ordered In0.75Ga0.25As0.25Sb0.75 [Pmm2], neutral V_Ga, 32-atom host supercell by PBEsol → average outward movement of the atoms coordinating the defect site -0.204 angstrom, max. displacement of host atoms 0.379 angstrom
α-elemental tin [Fd-3m], P_Sn, 1 of 32 replaced by optB88-vdW → D(E) averaged from about 0.4 eV below to about 0.4 eV above EF 0.144 states/eV per atom
Sc2Ge2Se3S2 [P-3m1] by rVV10 (remark: doubtful: the cell and its end members may not have kept one structure) → formation energy referenced to the P-3m1 phases of Sc2Ge2Se5 and Sc2Ge2S5 15.40 meV atom⁻¹
Hg2ZnSeTe2 [Imm2] by PET-MAD-S 1.6 (machine-learned potential) → V/N 31 Å3/atom
ordered W0.5Mo0.5S2 [P-3m1], neutral W_Mo, 48-site supercell, all Δμ = 0 relative to the elemental phases by LDA (remark: doubtful: it includes the strain energy of another functional's geometry) → defect formation energy 0.2 eV
NiZnSn2 [P-3m1] by LDA (remark: doubtful: it includes the strain energy of another functional's geometry) → E_f -0.1 eV per atom
Pd-Ag-Sn compound Pd4Ag5Sn3 [P3m1] by PBEsol → V/N 17 Å3/atom
NbMnP (niobium manganese phosphide) [Pnma], (010) facet, film 7.1 angstroms in thickness by LDA → work function φ 4.2 eV